HSE06 ΔSCF on r²SCAN geometries predicts that a Sn–O defect pair (Sn_Hf–O_i) in monoclinic HfO2 in P21/c (charge 0, on the O site with 3 Hf at 2.04 to 2.14 Å, atom: Hf with 8 O at 2.07 to 2.28 Å, 2.2 Å from the defect) (remark: such values missed their lab check, which had only other elements; the frozen core may make Hf's shifts 10 to 20% too large) has a Hf 4f core-level binding energy shift from the defect-free crystal of 0.23 eV.
r²SCAN ΔSCF on HSE06 geometries gives a Hf atom (bonded to 6 O at 1.94 to 2.19 Å; 0.2 Å into the amorphous HfO2 from the interface) in a stack of non-crystalline HfO2 layer over a non-crystalline SiO2 underlayer (remark: atoms' shifts narrowly missed their lab check; one small model of the interface; the frozen core made Hf's shifts 21% too large in test molecules) a Hf 4f binding energy shift relative to the average inside the amorphous HfO2 of -0.08 eV.